First-principles data

Calculations on Hf on Ga's site next to a vacancy of Ga in β-Ga2O3 (C2/m) (on the Ga site with 4 O neighbours at a mean 1.84 Å and the Ga site with 4 O neighbours at a mean 1.84 Å, net spin 1 μB at charge -1 and 0 μB at charge -2, in a metastable form at charge -2) with r2SCAN (remark: it has rearranged away from the named sites; one charge is never the lowest (negative U); the host also self-traps holes; such energies were too low in their lab check) yield a vertical emission energy for radiative capture of a hole by the defect in charge state -2 of 0.63 eV and a vertical valence-band-to-defect transition energy, initial charge -1 of 2.53 eV.